Formula & Symmetry & System & Functional & Remark & Result & observed \\
\hline
MgCdZn$_2$S$_4$ & Amm2 & - & DFT-PBEsol & - & calculated band gap E$_g$ 1.82 eV & - \\
Ga$_2$AlN$_2$P & Imm2 & +1% isotropic strain within the (100) plane & DFT-r2SCAN & - & cell volume per atom 14.0 Å3/atom & - \\
InGaP$_2$ & Cmmm & under an applied pressure of 1.5 GPa & N12 & - & calculated band gap E$_g$ 1.32 eV & Ga0.5In0.5P (alloy, F-43m) at ambient pressure: band gap 1.85 eV (direct) \\
BaSrAsBr & R3m & - & LAK & - & formation enthalpy -1.82 eV/atom & - \\
cyclohexaselenium (Se) & - & - & LDA (VWN) & - & calculated band gap E$_g$ 1.35 eV & band gap 1.9 eV (rhombohedral (Se6 rings)) \\
K$_2$RbBiF$_6$ & R3 & - & DFT-PBEsol & - & direction-averaged optical dielectric constant 2.194; mean long-wavelength refractive index 1.481; Δn (n$_e$ − n$_o$) -0.017 & - \\
ilmenite NiTiO$_3$ & - & +4.5% [1-100] uniaxial strain & rigid-ion Morse (force field) & not the ground state & strain energy 15.37 meV per atom; axial stress under uniaxial loading (tensile positive) 10.00 GPa & - \\
Al$_5$As$_2$Sb$_3$ & R3m & - & DFT (LDA) & - & cell volume per atom 25.9 Å3/atom & - \\
SnSi$_3$Ge$_4$ & Pm & - & PET-OMat-S (machine-learned potential) & - & cell volume per atom 23.8 Å3/atom & - \\
VRh3 & Pm-3m & +2.4% uniaxial strain along [001], other dimensions held & optB88-vdW & - & density of states N(E) averaged over approximately E$_F$ ± 0.2 eV 0.672 states/eV per atom; Fermi velocity averaged over the Fermi surface 4.530 10⁵ m/s; strain energy 9.421 meV per atom; axial stress under uniaxial loading (tensile positive) 9.211 GPa & - \\
rhombohedral V$_2$AgCuO$_6$ & R3 & - & PBE0 & doubtful: it relaxed to a cell whose proportions differ from the given one's by over 8% & K$_0$ 51 GPa & - \\
Ca2Pb & Fm-3m & - & M08-SO & - & calculated band gap E$_g$ 2.67 eV & Ca2Pb (phase not stated): band gap 0.46 eV (298 K, from conductivity slope or optical absorption edge, not stated which) \\
Zr$_2$VSe$_3$Te$_3$ & P3m1 & - & rVV10 & - & calculated band gap E$_g$ 0.00 eV & - \\
MnFeB$_2$ & Amm2 & +1.5% isotropic strain within the (001) plane & DFT-PBEsol & - & lowest zone-center optical phonon frequency (negative if imaginary) 246.4 cm⁻¹ & - \\
Li$_2$HfF$_6$ & P-31m & - & DFT (LDA) & doubtful: it includes the strain energy of another functional's geometry & formation enthalpy -3.65 eV/atom & - \\
Mg$_2$PtO$_4$ & Cmmm & - & DFT-PBEsol & - & aggregate shear-wave velocity V$_S$ 3.212 km s⁻¹; Debye temperature from elastic constants 476.8 K & - \\
Sn2ZrSe5Te & Cm & - & vdW-DF-cx & - & formation enthalpy -0.64 eV/atom & - \\
Ag2InBS4 & I-4 & - & MVS & - & directional harmonic mean hole mass ⟨1/m$_h$*⟩⁻¹ 0.824 m₀ & - \\
Sr$_2$CuGe & Amm2 & - & DFT-r2SCAN & - & electron-phonon coupling parameter 0.393; mean free path of electrons at 300 K 4.840 nm & - \\
Ca5MgTe6 & P31m & - & DFT-r2SCAN & - & cell volume per atom 38.7 Å3/atom & - \\
Ca$_2$Zn$_2$SeTe$_3$ & Cm & - & r²SCAN+D4 & - & direction-averaged optical dielectric constant 6.633; mean long-wavelength refractive index 2.576 & - \\
Tl$_4$GeSb$_2$Te & I-42m & - & DFT-PBEsol & - & cell volume per atom 35.7 Å3/atom & - \\
Cs4BaSr3Bi4 & I-42m & - & DFT-r2SCAN & - & cell volume per atom 51.9 Å3/atom & - \\
Mg$_3$Rh$_2$Cu & P4/mmm & - & DFT-PBEsol & - & cell volume per atom 14.7 Å3/atom & - \\
TiSnS$_2$Se$_2$ & P-3m1 & under an applied pressure of 6 GPa & HSE06+D3(BJ) & - & cell volume per atom 19.1 Å3/atom & - \\
CoPt & Pmma & - & DFT-PBEsol & - & formation enthalpy -0.07 eV/atom & CoPt (P4/mmm): formation enthalpy -26.8 kJ/mol (ordered) \\
ZnMg$_3$SeTe$_3$ & Pmm2 & - & DFT-PBEsol & - & lowest zone-center optical phonon frequency (negative if imaginary) 40.26 cm⁻¹; direction-averaged optical dielectric constant 6.182; mean long-wavelength refractive index 2.486 & - \\
Pb$_2$Ge$_3$C & Cm & under an applied pressure of 4 GPa & DFT-r2SCAN & - & maximum first-shell bond length around germanium 2.696 angstrom; volumetric strain -5.562 % & - \\
W & Pm-3n & -0.75% isotropic strain within the (001) plane & DFT-HSE06 & - & calculated band gap E$_g$ 0.00 eV & unstrained W (β, Pm-3n): band gap 0 eV (a metal, no gap) \\
Ga$_4$AsP$_3$ & I-42m & - & SevenNet-0 (machine-learned potential) & without LO-TO splitting & highest phonon wavenumber at q = 0 (without LO–TO splitting) 322 cm⁻¹ & - \\
YAgS$_2$ & P2/m & - & DFT (LDA) & - & formation enthalpy -1.45 eV/atom & - \\
HfSH2 & R-3m & - & PET-OMAD-S+D3(BJ) (machine-learned potential) & - & cell volume per atom 10.9 Å3/atom & - \\